DFT results

Within harmonic transition-state theory on RPBE//rev-vdW-DF2, CHC(O)CHCCHC(a) → CCHCCHCO(a) + CH(a) on the ruthenium (0001) surface is found to have a log10(k1/s⁻¹), forward step, T = 200 °C of 12.9, a log10(k1/s⁻¹), forward step, T = 300 °C of 13.0, a log10(k1/s⁻¹), forward step, T = 400 °C of 13.1 and a log10 of the reverse reaction rate per site in s⁻¹ at unit coverages and 300 °C of 5.1. Te vacancy at the intrinsic (111) stacking fault of TeZn (F-43m, cubic) (charge 0) was studied in r²SCAN (remark: not checked against measurements; a lower structure may be missing), where its segregation energy at the site closest to the fault plane (negative = bound) equals -0.007 eV. the reaction Ti(CH3)* + H* → Ti* + CH4* on Al-terminated γ-TiAl(110) was studied in r²SCAN+rVV10//rev-vdW-DF2 (remark: this method puts whole depositions too far uphill; the energy of spin polarization is rev-vdW-DF2's; the slab's lower magnetic state isn't used), where its reaction energy at infinite separation of the adsorbed species equals 0.73 eV. interstitial Cd in organosilicate glass (SiCOH) with a CH3/Si ratio of 2/3 (mean over cells' lowest sites) was studied in DD-PBE0 on r²SCAN geometries (remark: not checked against measurements; the glass is a bond-switching model), where its double donor level (2+/+) above Ev equals 4.17 eV and its donor level (+/0) above Ev equals 4.54 eV. Within transition-state theory on r²SCAN+rVV10, the etch step (*Si)(*SiH)2SiH + HBr(g) → (*SiH)2SiHBr + *SiH (HBr breaking the Si-Si back bond) on H-terminated Si(110) (one H per surface Si atom) (1.25 nm² cell) (remark: this method missed its lab check on barriers) is found to have a log10 of the reaction rate per free site in s⁻¹ from the gas phase at 1 Torr and 25 °C of -29.7, a log10 of the reaction rate per free site in s⁻¹ from the gas phase at 1 Torr and 250 °C of -15.7, a log10 of the reaction rate per free site in s⁻¹ from the gas phase at 1 Torr and 600 °C of -8.1 and a log10 of the forward rate constant (s⁻¹) at 25 °C, starting from the adsorbed reactant of -22.6. A Ga atom (neighbours O at 1.84, 1.84 and 1.86 Å; nearest metal In at 2.87 Å; 1.82 Å from the defect) with the most spin in its sphere at an O vacancy (charge +1; the missing O was bonded to 3 In and 1 Ga; nearest metals Ga at 1.8 Å, In at 2.3 Å, In at 2.6 Å, In at 2.7 Å and In at 3.7 Å) in a-In–Ga–Zn–O with cation ratio In:Ga:Zn = 3:2:1 was studied in HSE06 on r²SCAN geometries (remark: not checked against measurements; a learned potential made the glass; this method's Ga and In couplings were 30 to 70% too small in two measured radicals; the isotropic part lacks core polarization; this form is never the stable one in HSE06), where its Ga-69 isotropic HFCC equals 1843 MHz, its ⁶⁹Ga principal hyperfine coupling (smallest in magnitude) equals 1781 MHz, its principal ⁶⁹Ga HFCC (middle in magnitude) equals 1782 MHz and its largest-magnitude principal value of the ⁶⁹Ga hyperfine tensor equals 1966 MHz. the reaction Ti(N(CH3)2)2(NH)* → Ti(N(CH3)2)(NH)* + N(CH3)2* on N/Ti-terminated TiN(100) was studied in r²SCAN+rVV10//rev-vdW-DF2 (remark: the same calculation in rev-vdW-DF2 missed its lab check), where its activation energy from the adsorbed reactant equals 1.88 eV. Within DLPNO-CCSD(T)/CBS//B3LYP-D4 plus ωB97M-V/SMD solvation, aqueous-phase Si–H scission by HF2⁻ in the SiH(SiH3)2-H cluster model of Si (1 further explicit water, etchant at 1 mol/L, associative path) (remark: this method missed its lab check; B3LYP-D4 and ωB97M-V disagree, so the saddle may be misplaced; with so few waters the separated reactants lie too high, so the etchant seems too reactive) is found to have a ΔG‡(25 °C, largest rise from reactants or any earlier minimum) of 88.4 kJ mol⁻¹ and a log10 of the reaction rate per bond in 1/s from the Eyring equation at 25 °C with 1 M etchant of -2.7. Within PBEsol on r²SCAN+rVV10 geometries, a (10-10)-cut slab of B4 (wurtzite, P63mc) ZnO with 6 cationic layers and vacuum on both sides (2×1 cell, with 5 H2O taken up on each face per 34 Å² cell) (remark: not checked against measurements) is found to have an energy above the bulk hexagonal wurtzite phase (P63mc) plus free H2O at 0 K of -231.3 meV per cation. the elementary step CH3C(C)CCH2* → CH3CC* + CH2C* on the Ru/Si-terminated (110) surface of RuSi in the CsCl structure type was studied in optB88-vdW//rev-vdW-DF2 (remark: the same calculation in rev-vdW-DF2 missed its lab check), where its activation energy from the adsorbed reactant equals 1.16 eV. Nb at the Σ11 (332)[1-10] symmetric tilt grain boundary in bcc Mo (substituting on the most compressed Mo site, one solute atom per 0.93 nm²) was studied in r²SCAN (remark: this method missed its lab check), where its E_seg relative to a substitutional site in bulk Mo (negative if bound) equals 0.10 eV. Within r²SCAN, an O atom (bonded to 3 In; 1.95 Å from the defect) at interstitial H (charge +1; as a hydroxyl; nearest metals In at 2.5 Å, In at 2.7 Å, Zn at 2.7 Å, In at 2.9 Å and In at 3.1 Å) in a-In–Ga–Zn–O with cation ratio In:Ga:Zn = 10:1:1 (remark: such values missed their lab check; a learned potential made the glass) is found to have an electric quadrupole coupling constant C_Q of the O-17 nucleus of 3.09 MHz and an EFG asymmetry parameter η of 0.65. Within r²SCAN, Zr on Al's site in wurtzite AlN (P63mc) is found to have a r_min(Zr–N), charge state q = 0 of 2.06 Å, a zirconium displacement from the lattice site in the 0 charge state of 0.23 Å, a r_min(Zr–N), charge state q = -1 of 2.15 Å and a zirconium displacement from the lattice site in the -1 charge state of 0.38 Å. An ordered monolayer of the silanetriol C2H8O3Si (O-H* + R-Si(OH)3 → O-Si(OH)2R* + H2O, R = ethyl) on α-quartz SiO2(0001) with 9.7 geminal silanols per nm² (4.87 molecules per nm², 1 per cell) was studied in optB88-vdW on rev-vdW-DF2 geometries (remark: this kind of calculation missed its lab check; such changes were mostly too negative; the silanes aren't cross-linked), where its Φ_coated − Φ_uncoated (step in E_vac at zero band bending) equals -0.98 eV. the reaction Al(CH3)3Br* → Al(CH3)2Br* + CH3* on W(110) was studied in r²SCAN+rVV10//rev-vdW-DF2 (remark: the same calculation in rev-vdW-DF2 missed its lab check; a bond is so stretched that an adsorbate may be little more than its pieces; a reactant or product has no intact minimum), where its activation energy from the adsorbed reactant equals 0.02 eV. Within rev-vdW-DF2 on r²SCAN+rVV10 geometries, the reaction Si-Si + H2O → Si-OH + H-Si of one molecule with one Si-Si bond in amorphous Si44O66 cell representing SiOₓ at x = 1.5 (mean over 2 typical bonds) (remark: barely checked against measurements; the glass is a bond-switching model; probably about 0.2 eV too low, to judge by coupled cluster on molecules; many such bonds gave no path) is found to have an ETS (vs. free gas + empty glass) of 1.89 eV and a reaction barrier measured from the molecule's most stable state beside the bond of 2.32 eV.